Simulation summary

PBE predicts that GaAlAg$_2$Se$_4$ (Aem2) has a ΔE$_f$ of -0.5 eV per atom.
PBEsol predicts that ZnHgS$_2$ (P3m1) (biaxially strained by -3.6% in the (0001) plane) has a unit-cell edge length a of 3.806 Å, a cell parameter along the c axis of 6.759 Å, a ρ$_{calc}$ of 6.465 g/cm^3, a mean nearest-neighbour distance of 2.346 Å, a shortest bond length from S to its first coordination sphere of 2.290 Å and a longest S bond length in the first coordination shell of 2.511 Å.